HfNb₅CrN₇ in I4mm | r2SCAN meta-GGA | lattice constant a 3.089 angstrom | lattice constant c 31.28 angstrom | density 8.823 g/cm^3 | nearest-neighbor distance averaged over all atoms 2.164 angstrom
AsAl₃N₃Sb in Cm, at the lattice parameters of InAl₃N₃Sb | r2SCAN+SOC | DOS within ~0.2 eV of E_F 0.090 states/eV per atom
Cu6AlGe in P4/mmm | r2SCAN meta-GGA | computed band gap 0.0 eV
WCrNi₆ in Pmm2 | PBEsol+DMFT | computed band gap 0.0 eV
Sc4CoAu2Ga in R-3m | r2SCAN+rVV10 | heat of formation -0.6 eV per atom
AgIn₈Bi₂ in C2/m | EV93 | DOS within ~0.4 eV of E_F 0.448 states/eV per atom
Y₂FeCo₃ in R3̄m | DFT-LDA | magnetization M 0.6 μ_B/atom
Li₂MgZrSeS₃ in Pm | PET-MAD-S 1.6 (machine-learned potential) | heat of formation -1.7 eV per atom
ZrMn₆GaPb₅ in P6̄m2 | HSE06 hybrid DFT (remark: not the ground state) | magnetization M 1.8 μ_B/atom
MnFeCo₂Ni in Fmm2, (001) in-plane biaxial strain of +2.4%, no out-of-plane cell relaxation | vdW-DF2 | magnetization M 1.4 μ_B/atom
Tl₂Li₂SeTe in P4mm, at the lattice parameters of K₂Li₂SeTe | vdW-DF3-opt1 | computed minimum direct band gap 1.367 eV
Zr₃Pd₅ in P4/mmm, +2.25% uniaxial strain parallel to [110] | r2SCAN meta-GGA | DOS within ~0.2 eV of E_F 0.496 states/eV per atom | strain energy 5.541 meV per atom | tension-positive uniaxial stress 4.490 GPa